the reaction SiBr2(CH3)2* → SiBr2CH3* + CH3* on Mo(110) by harmonic transition-state theory on RPBE//rev-vdW-DF2 (remark: the path may rise further; only an estimate, as no saddle converged; further bonds break past the saddle) => log10 of the backward rate constant in s⁻¹ (300 °C, per site at unit coverages) 12.5, log10 of the reaction probability per collision from the gas (300 °C) -8.2
reaction Ni(iPr-dad)2* → Ni(iPr-dad)* + iPr-dad* on Ni/Si-terminated NiSi(111), iPr-dad: 1,4-diisopropyl-1,4-diazabutadiene by harmonic transition-state theory on optB88-vdW//rev-vdW-DF2 (remark: the same calculation in rev-vdW-DF2 missed its lab check on barriers; the surface itself rearranges; the path may rise further; only an estimate, as no saddle converged) => log10 of the backward rate constant in s⁻¹ (300 °C, per site at unit coverages) -25.8